Formula	Symmetry	System	Theory	Result
In2SiS5	C2/m	-	r²SCAN+rVV10	net magnetization 0.00 μ_B/atom
VAu intermetallic	No. 129	-	r²SCAN	net magnetization 0.00 μ_B/atom
BeW<sub>2</sub>CN<sub>2</sub>	No. 160	-	r²SCAN	theoretical density 12.30 g/cm3; cohesive energy per atom 6.70 eV/atom
barium molybdenum oxide (BaMo<sub>2</sub>O<sub>6</sub>)	No. 2	-	r²SCAN	volume 14.9 Å^3/atom
indium chromium bromide (InCrBr<sub>7</sub>)	No. 2	-	r²SCAN+U+rVV10	theoretical density 3.91 g/cm3; decomposition energy ΔE<sub>d</sub> (compound minus competing phases) 76 meV/atom
bismuth oxide (Bi<sub>4</sub>O<sub>7</sub>)	No. 2	-	r²SCAN	G-modulus 41 GPa; E-modulus 105 GPa
nickel palladium thallium hydride (NiPd<sub>11</sub>Tl<sub>4</sub>H<sub>3</sub>)	No. 47	non-spin-polarized	r²SCAN	calculated bandgap 0.00 eV
Mo5Si2	P42/mmc	-	r²SCAN	formation energy from the elements -0.28 eV/atom
MgSc2S4	Cmc21	-	r²SCAN	formation energy from the elements -1.99 eV/atom
chalcopyrite LiInSe2	I-42d	-	r²SCAN+rVV10	formation energy from the elements -1.03 eV/atom
U2Ir3Zn	P63/mmc	(11-22) surface	r²SCAN	specific surface energy 1.80 J/m²
lutetium copper iron oxide (Lu<sub>3</sub>Cu<sub>2</sub>FeO<sub>7</sub>)	No. 156	-	r²SCAN+U	formation energy from the elements -2.71 eV/atom
magnesium mercury selenide (MgHg<sub>2</sub>Se<sub>3</sub>)	No. 44	-	r²SCAN+rVV10	formation energy from the elements -0.62 eV/atom
CoNi<sub>4</sub>Cu intermetallic	No. 47	-	r²SCAN	G-modulus 89 GPa; E-modulus 234 GPa
Co<sub>2</sub>Sb<sub>2</sub>O<sub>5</sub>	No. 58	-	r²SCAN+U+rVV10	volume 14.4 Å^3/atom
copper cobalt selenide (CuCo<sub>2</sub>Se<sub>3</sub>)	No. 12	-	r²SCAN+rVV10	volume 16.0 Å^3/atom
strontium bismuth oxide (Sr<sub>2</sub>Bi<sub>2</sub>O<sub>7</sub>)	No. 74	-	r²SCAN+rVV10	volume 15.0 Å^3/atom
LiZnGaN2	P63mc	-	HSE	calculated smallest direct gap 1.49 eV
MoCuSi2	C2/c	-	r²SCAN	theoretical density 6.89 g/cm3; decomposition energy ΔE<sub>d</sub> (compound minus competing phases) 53 meV/atom; cohesive energy per atom 5.02 eV/atom; DOS at the Fermi level 0.18 per eV per atom
YTi<sub>3</sub>Mo<sub>2</sub>Fe<sub>12</sub> intermetallic	No. 189	-	r²SCAN	K<sub>0</sub> 145 GPa
tungsten telluride (W<sub>2</sub>Te<sub>3</sub>)	No. 2	-	r²SCAN+rVV10	theoretical density 9.36 g/cm3; decomposition energy ΔE<sub>d</sub> (compound minus competing phases) 57 meV/atom; cohesive energy per atom 4.91 eV/atom; DOS at the Fermi level 0.47 per eV per atom
Co<sub>2</sub>O(PO<sub>4</sub>)	No. 15	-	r²SCAN	largest altermagnetic splitting between spin-up and spin-down bands 0.35 eV; mean altermagnetic spin-splitting energy ⟨ΔE⟩ 0.068 eV; altermagnetic (AM) stabilisation energy ΔE = min(E<sub>non</sub>-AM) − min(E<sub>AM</sub>) 58.2 meV per magnetic atom
manganese iron boride (MnFe<sub>2</sub>B<sub>2</sub>)	No. 65	-	r²SCAN	energy gain of the most stable spin configuration, collinear or otherwise, over ferromagnetic alignment 0.0 meV per magnetic atom
silver hafnium titanium oxide (Ag<sub>2</sub>HfTiO<sub>5</sub>)	No. 2	-	r²SCAN	volume 14.0 Å^3/atom